DFT results

Q: What does r2SCANh give for Ba5Ta4O15 (space group P-3m1)?
A: The calculated band gap is 4.45 eV.
Measurements on it find an optical gap of 3.97 eV (hexagonal layered perovskite, powder, 298 K, UV-vis diffuse reflectance).